Calculated properties

We ran PBE0-D3(BJ) on the gas-phase reaction Mo(NEt2)6 + NH3 → Mo(NH2)(NEt2)5 + HNEt2 (remark: a species has a lower, rearranged form) and found that its imaginary frequency of the transition state (absolute value) is 1022 1/cm, its length of the N-H bond being cleaved at the first-order saddle point is 1.177 Å, its length of the Mo-N bond being cleaved at the first-order saddle point is 2.488 Å, its N-H distance of the forming bond at the TS is 1.364 Å and its Mo-N distance of the forming bond at the TS is 2.259 Å.